fluorosilicate glass (SiOF) with 7% F (modelled as Si36F8O68), reaction Si-F + H2 → Si-H + HF of one molecule with one Si-F bond, at one 1.59 Å bond picked as typical, with the attacked Si bonded to 1 F and 3 O, and the leaving F to 1 Si
functional: PBE0-D3(BJ) on r2SCAN+rVV10 geometries
remark: the same calculation in r2SCAN+rVV10 missed its lab check on reaction energies; the glass is a bond-switching model
reaction energy (from the free gas and the empty glass, with the by-product removed to the gas, negative if favourable): 1.30 eV

amorphous 1:1:4 indium-gallium-zinc oxide, H atom (neighbours Ga at 1.84 Å (which has 3 O), Ga at 1.87 Å (3 O), Zn at 2.01 Å (4 O); nearest O at 2.80 and 2.80 Å) at an O vacancy holding one H (charge +1; as H on metal; the missing O was bonded to 2 Ga and 1 Zn; nearest metals Zn at 1.9 Å, Ga at 1.9 Å, Ga at 1.9 Å, Ga at 3.2 Å and Ga at 3.4 Å)
functional: r2SCAN
remark: such values missed their lab check, which had only other elements; a learned potential made the glass
quadrupole coupling C_Q of ²H: -0.036 MHz
field-gradient asymmetry η: 0.79

gaseous [BCl2(OtBu)]2
functional: PBE0-D3(BJ)
dipole moment: 0.00 D
HOMO energy: -8.25 eV
calculated HOMO-LUMO gap: 8.01 eV
zero-point energy: 708.3 kJ/mol
standard entropy at 298 K: 578 J/(mol K)
harmonic wavenumber of the strongest infrared band: 961 cm-1

single Ga atom inserted into an amorphous SiCN:H network with 39 at.% H, defect charge +3, EF at mid-gap, mean over cells (lowest-energy site in each)
functional: r2SCAN
remark: not checked against measurements; the glass is a bond-switching model; the glass settled further in some cells
solution energy (against bulk Ga): 6.43 eV
solution energy (against a free Ga atom): 3.59 eV

amorphous 2:1:2 indium-gallium-zinc oxide, O atom (bonded to 2 In, 1 Ga and 1 Zn; 3.00 Å from the defect) at interstitial H (charge -1; as a hydroxyl; nearest metals Ga at 2.3 Å, In at 2.4 Å, Zn at 2.7 Å, In at 2.7 Å and Zn at 2.8 Å)
functional: r2SCAN
remark: not checked against measurements; a learned potential made the glass; it may ionize in a larger cell; metals trap two of the electrons, and in HSE06 such forms are almost never as stable as charge +1; without the cell's charged background, about 0.2 eV higher per unit of positive charge; with the core hole its sign may differ
initial-state O 1s binding-energy shift (relative to its element's mean in the defect-free film): 0.69 eV
initial-state O 1s binding-energy shift (relative to the same atom without the defect): 0.10 eV

rutile TiO2 (P42/mnm), Pb on Ti's site
functional: HSE06
remark: spin-orbit coupling matters here, and is left out; the host's gap is unsure
transition level above valence band (0/-2): 2.71 eV
transition level below conduction band (0/-2): 0.70 eV

KBi2 (No. 227), cell and coordinates from the r²SCAN meta-GGA
functional: r2SCAN with spin–orbit coupling + Boltzmann transport with a constant relaxation time
remark: the same calculation in r2SCAN missed its lab check on Hall coefficients for a constant mean free path; without dispersion, so weakly bound layers or chains may lie too far apart
ordinary weak-field Hall coefficient at 295 K (negative if electron-like): -1.10 ×10⁻¹⁰ m³/C

an isolated pair of neutral P and Ni atoms, lowest electronic state found, spin-unrestricted
functional: scalar-relativistic PBE0
remark: unlike r2SCAN's
net number of unpaired spins (0.35 Å apart): 3
net number of unpaired spins (0.8 Å apart): 1
net number of unpaired spins (1.4 Å apart): 3
net number of unpaired spins (1.8 Å apart): 3

aqueous complexation reaction [Co(H2O)6]³⁺ + Cl⁻ = [CoCl(H2O)5]²⁺ + H2O
functional: ωB97M-V/SMD//B3LYP-D4 with 12 explicit outer waters
remark: this method missed its lab check; the method's mean absolute error on like measurements is 1.8 log units
log10 of the binding constant at 25 °C: 0.8
standard Gibbs energy of reaction at 25 °C: -4.6 kJ/mol

gas-phase dissociative ionization e⁻ + SiMe(NC4H8) → Si(NC4H8) + CH3⁺ + 2 e⁻, ligand: pyrrolidino
functional: r2SCAN-D4//ωB97X-D3(BJ)
remark: not checked against measurements
thermochemical threshold energy at 0 K: 12.99 eV

indium mononitride (No. 186), IDB* configuration of the (10-10) inversion domain boundary, 2% in-plane biaxial tension (strain)
functional: HSE06 on r2SCAN geometries
remark: not checked against measurements
fault energy: 136 mJ/m²

low-density amorphous InGaZnO4 (4.75 g/cm³) with one O atom replaced by Cl, O site with initial bond lengths O–Zn 1.95, 2.00, 2.05 Å and O–In 2.06 Å, Fermi level at the CBM, chemical potentials from ½Cl2 and ½O2
functional: HSE06
remark: a learned potential made the glass; not checked against measurements; one site in one model; includes a lasting rearrangement of the glass
formation energy (charge +1): 1.43 eV
formation energy (charge -1): 1.72 eV